DFT results

ωB97M-V//ωB97X-D3(BJ) gives the reaction BH(NH2)(g) + e⁻ → BH⁺(g) + NH2(g) + 2e⁻ (remark: not checked against measurements) a thermodynamic energy threshold E_thr at 0 K of 14.75 eV.
r2SCAN-D4//ωB97X-D3(BJ) predicts that the dissociation of an isolated WOI2 molecule into WOI and I⁻ upon capture of a free electron (remark: not checked against measurements) has a thermodynamic energy threshold E_thr at 0 K of 0.41 eV.
transition-state theory on rev-vdW-DF2//r2SCAN+rVV10 (no better than guessing on published processes) gives the initial uptake of (cyclopentadienyl)tris(dimethylamido)hafnium after the inhibitor hexafluoroacetylacetone (enol) (100 Pa; a layer with a one-molecule gap in each cell wherever it stays) on bare Cu(111) as against amorphous SiO2 with 4.1 × 10¹⁴ OH/cm² (precursor pressure at the surface 10 Pa) (remark: this method missed its lab check on sticking probabilities; first steps on ideal surfaces, not a film's selectivity; one patch of a glass that a learned potential made; the slab has a lower form; this approach missed its lab check on selectivity; uptake on Cu(111) may be too high) a log10 of the uptake rate ratio of Cu(111) to SiO2 at 150 °C of -1.6, a log10 of the uptake rate ratio of Cu(111) to SiO2 at 250 °C of -2.5 and a log10 of the uptake rate ratio of Cu(111) to SiO2 at 350 °C of -3.1.
r2SCAN+rVV10 predicts that a gain peak (mostly the antisymmetric C-H stretch of CH3 bonded to Si) in the infrared difference spectrum (after less before, reacting groups only, field normal to the surface, 20 cm-1 line width) of the step O-H* + SiMe3(NMe2) → O-SiMe3* + HNMe2 on (-111) facet of monoclinic ZrO2 hydroxylated to 4.5 bridging OH sites per nm² (slab model with a cell area of 1.3 nm²) (remark: such values missed their lab check in r2SCAN+rVV10; the product may have lower forms) has a harmonic frequency of 3090 1/cm.